Calculated properties

Pt₂Ru₂GeSi₃ (space group Pm) (biaxial ε_∥ = +3%, (001) plane) was studied in PET-OMAD-S (machine-learned potential), where its strain energy equals 24.19 meV/atom and its ⟨σ_∥⟩ (tension positive) equals 8.575 GPa.
Within PET-OMat-S (machine-learned potential), HfZr₃O₈ (space group P4̄m2) (+3.6% strain along the [001] axis, no transverse cell relaxation) is found to have a strain energy of 10.38 meV/atom and an applied uniaxial stress (σ > 0 for tension) of 7.466 GPa.